Computed values

Calculations on TaReO6 [Cmme] with HSE yield a calculated least direct gap of 2.96 eV. With r²SCAN, we obtain for Rb2LiScH6 [Fm-3m] a magnetic moment of 0.00 μB per atom. Calculations on SmOBr [P4/nmm] with r²SCAN (remark: 4f moments left out) yield a magnetic moment of 0.00 μB per atom. Calculations on Cr2MoO6 [Pbcn] with r²SCAN+U yield a formation energy of -2.15 eV per atom. With r²SCAN, we obtain for CuZn2Ta2N5 (110) [Cmc21] a surface energy of 1.29 J/m². With r²SCAN, we obtain for Li2CaMgAl2N4 (101) [P-1] a surface energy of 1.28 J/m². Calculations on the (111) surface of NiGe2 [Cmce] (no spin) with r²SCAN yield a work function of 4.77 eV. With HSE, we obtain for GeSb2O6 [P312] a calculated band gap of 2.78 eV. With r²SCAN, we obtain for a N_i center in La2Ga3 [Cmcm] (remark: in a cell of 20 atoms) a binding energy of one added N atom of 1.75 eV and a volume that one added N atom takes up of 6.4 Å³. Calculations on Zr3Te (101) [I-4] with r²SCAN yield a surface energy of 1.27 J/m². Calculations on Chevrel-phase MgMo3Se4 (100) [P-1] with r²SCAN (remark: on (100), next to Mg and Se) yield a barrier to splitting gaseous H2 in r2SCAN of 1.96 eV, a barrier to splitting adsorbed H2 in r2SCAN of 2.26 eV, a transition-state energy for splitting H2 in r2SCAN of 1.96 eV and an energy of H2's fragments side by side in r2SCAN of 1.91 eV. With r²SCAN, we obtain for NaLaZr7O16 [R3] a magnetic moment of 0.00 μB per atom. Calculations on ScHfFeCoSi2 [Pmn21] with r²SCAN yield a shear modulus of 92 GPa and a Young's modulus of 227 GPa. Calculations on Sc6SiSe5 (131) [C2/m] with r²SCAN yield a work function of 3.10 eV. Calculations on Ba2Th5S7 [I4/mmm] (ISPIN = 1) with r²SCAN+rVV10 yield a density of 7.81 g/cm³, a cohesive energy of 6.21 eV/atom and a states at Fermi level of 0.48 per eV per atom. Calculations on Ta5GaSi3 [Pnma] with r²SCAN yield a mean energy of a set of vacancies of 0.97 eV. Calculations on TlLaO2 [R-3m] with r²SCAN+rVV10 yield a bulk modulus of 83 GPa. Calculations on Zn19Hf20N40 [Cm] with r²SCAN yield a formation energy of -1.13 eV per atom. Calculations on ErCo3Si2 [Imma] with r²SCAN (remark: 4f moments left out) yield a magnetic moment of 0.00 μB per atom. Calculations on Ba6Si2O9S [Fm-3m] with r²SCAN yield a magnetic moment of 0.00 μB per atom. With HSE06+D3, we obtain for AgHg2GaTe4 [I-42m] a formation energy of -0.25 eV per atom. Calculations on GdSn2TaV8O28 [P21] with HSE yield a calculated band gap of 4.08 eV. With r²SCAN+rVV10, we obtain for Mg5P2ON6 [Cmc21] a calculated least direct gap of 4.46 eV. With r²SCAN+rVV10, we obtain for Cu2NiSn3S8 [R-3m] a volume of 19.4 Å³ per atom.